Computed values

Calculations on a bilayer of MoSiGeN4 (N-Si-N-Mo-N-Ge-N from the bottom) in AbBcBbA BcCaCcB stacking (sites labeled bottom to top, uppercase for anions and lowercase for cations) with LDA (remark: not checked against measurements) yield an interlayer spacing between the facing atomic planes of 2.947 Å, an electrostatic potential step (vacuum above minus below) of -938.9 mV, an interlayer shear mode of rigid layers of 15.1 cm-1 and an interlayer breathing mode of rigid layers of 26.0 cm-1.
With r2SCAN, we obtain for Li diffusing by the vacancy mechanism in zirconium carbide (space group Fm-3m, No. 225) (substituting for Zr, as a complex with a vacant Zr site) (remark: this method missed its lab check) an activation energy of diffusion at a fixed vacancy concentration of 1.89 eV.
Calculations on a 5-atom Fe cluster on α-cristobalite SiO2(101) with 2.4 OSiMe3 and 2.4 OH per nm² (lowest heaped or upright form) with r2SCAN+rVV10 (remark: may include a change of the surface itself; an atom lies within the surface) yield a shortest Fe-Fe distance within the cluster of 2.31 Å, a shortest distance to a surface H atom of 2.01 Å, a net Bader charge on the cluster of 0.25 e, a net Hirshfeld spin moment on the cluster of 15.7 μB and an adhesion energy against the free cluster frozen in this shape (positive if bound) of 1.64 eV.
Calculations on an O atom (bonded to 4 Zn; 2.88 Å from the defect) at interstitial H (charge -1; as H on metal; nearest metals Zn at 1.7 Å, In at 1.9 Å, Zn at 2.2 Å, In at 2.5 Å and Zn at 2.9 Å) in amorphous In-Zn-O with In:Zn = 1:3 with r2SCAN (remark: such values missed their lab check; a learned potential made the glass; usually not the lowest form at this charge) yield a quadrupole coupling C_Q of ¹⁷O of -2.60 MHz and a field-gradient asymmetry η of 0.79.
With HSE06, we obtain for Co on Ge's site in zinc-blende GeSi (space group F-43m) (ordered model, neutral, 1 unpaired electron) (remark: rough, as its electronic state depends on the k-points) a distance from Co to Si (the nearest Si) of 2.32 Å, a stretching force constant between Co and Si (the nearest Si) of 7.1 eV/Å², a distance from Co to Si (the 2nd to 4th nearest Si) of 2.34 Å and a stretching force constant between Co and Si (the 2nd to 4th nearest Si) of 5.3 eV/Å².
With r2SCAN+rVV10, we obtain for initially bare Rh(100), after adsorbing 7.0 F per nm² (1.15 nm² cell) (remark: its electronic state is in doubt) a number of broken back bonds in the cell of 0.
Calculations on the reaction Mo(CH2CHCH2)Cp(CO)2(g) + 14/3 O3(g) → Mo(s) + 6 CO2(g) + 4 CO(g) + 5 H2(g) with optB88-vdW//rev-vdW-DF2 (remark: this method missed its lab check, putting depositions too far uphill) yield an electronic reaction energy of -30.22 eV, a reaction free energy with each gas at 1 bar (200 °C) of -37.07 eV, a reaction free energy with each gas at 1 bar (300 °C) of -38.31 eV and a reaction free energy with each gas at 1 bar (400 °C) of -39.56 eV.
Calculations on the aqueous conversion of [VO(NH2OH)(H2O)4]²⁺ (distorted octahedral, doublet, ligand bound by 1 O on N, protonated at amine N) to [VO(NH2OH)(H2O)3]²⁺ (trigonal bipyramidal, doublet, ligand bound by 1 O on N, protonated at amine N) (balanced by liquid water; ligand, in any protonation state: hydroxylamine) with LC-ωPBE-D3(BJ)/SMD//B3LYP-D4 with no outer waters (remark: not checked against measurements) yield a standard Gibbs energy change at 25 °C of 7.9 kJ/mol.
Calculations on W at an interstitial site (W_i) in monoclinic hafnia (overall spin moment 0 μB when the defect charge is 0, 1 μB when it is -1) with r2SCAN (remark: the spin is unsure; a lower electronic state was found; from an extrapolated curve; such barriers missed their lab check, and real ones can be far lower) yield a classical capture barrier from the configuration-coordinate curves (electron capture at charge 0) of 0.24 eV and a Marcus capture barrier (electron capture at charge 0) of 0.14 eV.
With HSE06, we obtain for a substitutional N impurity at the O site next to a substitutional W impurity at the Hf site (NO–WHf) in ordered Hf0.5Zr0.5O2 (space group Pc, No. 7) (polar orthorhombic phase, Hf and Zr in alternate (001) planes, charge 0, spin 1/2, on the O site with 2 Hf and 1 Zr at a mean 2.11 Å, about C1 symmetry, nucleus: Zr with 7 O at 2.04 to 2.28 Å, 3.4 Å from the atom with the most spin) a net spin on the atom (in its Voronoi cell) of 0.007 electrons, a net s spin on the atom (in its PAW sphere) of 0.003 electrons and a net d spin on the atom (in its PAW sphere) of 0.005 electrons.
Calculations on a substitutional Y impurity at the La site next to a substitutional Zr impurity at the La site (YLa–ZrLa) in A-lanthana (charge 0, spin 1/2, about Cs symmetry, nucleus: O with 1 Zr at 2.06 Å and 3 La at 2.45 to 2.94 Å, 2.06 Å from the atom with the most spin) with HSE06 (remark: this charge is never the stable one) yield a net p spin on the atom (in its PAW sphere) of 0.004 electrons.
With HSE06, we obtain for wz-GaN:Be,Ge with 4.17% Be and 4.17% Ge as percentages of all cation sites (fully relaxed, single Ga44Be2Ge2N48 SQS, single domain) (remark: not checked against measurements) a piezoelectric constant e33 of 0.73 C/m², a piezoelectric constant e31 of -0.39 C/m², a piezoelectric constant e15 of -0.27 C/m² and a piezoelectric constant e31,f of a clamped film of -0.57 C/m².